Calculated properties

According to r2SCAN meta-GGA, Rb2Mo9S11 (space group R-3c, rhombohedral) has an average Bader charge of Rb of 0.84 e, an average Bader charge of Mo of 0.96 e and an average Bader charge of S of -0.94 e.
At the r²SCAN+rVV10 level, BaSnH2Cl8 (space group P-1, triclinic) shows a band center ε_1s − E_VBM of occupied H states of -5.23 eV, a Cl 3p orbital occupancy per atom of 5.5 and a band center ε_3p − E_VBM of occupied Cl states of -1.57 eV.